{"compound": "orthorhombic ordered InAs0.2Sb0.8", "space_group": "Cmmm, #65", "method": "r²SCAN", "formation energy per atom [eV per atom]": 0.09}
{"compound": "GdInCl6", "space_group": "C2/c", "method": "rev-vdW-DF2", "formation energy per atom [eV per atom]": -1.84}
{"compound": "SrHfPb2O6", "space_group": "F-43m", "method": "MACE-MPA-0 (machine-learned potential)", "formation energy per atom [eV per atom]": -2.25}
{"compound": "triclinic C6H12AgN2O8", "space_group": "P-1, #2", "method": "rVV10", "formation energy per atom [eV per atom]": -0.57}
{"compound": "tetragonal Ti2Co4AgIr", "space_group": "P4/mmm, #123", "method": "optB86b-vdW", "remark": "doubtful: it includes the strain energy of another functional's geometry", "formation energy per atom [eV per atom]": -0.25}
{"compound": "orthorhombic Ti4C3O", "space_group": "Cmmm, #65", "method": "HSE06", "remark": "doubtful: it includes the strain energy of another functional's geometry", "formation energy per atom [eV per atom]": -1.49}
{"compound": "MnP-type PdSi", "space_group": "Pnma", "method": "PET-OMat-S (machine-learned potential)", "formation energy per atom [eV per atom]": -0.53, "expt.": "formation enthalpy = -57.7 kJ/mol, or -0.299 eV/atom (298 K)"}
{"compound": "CsBiSSe", "space_group": "R3m", "method": "r2SCAN+SOC", "formation energy per atom [eV per atom]": -0.83}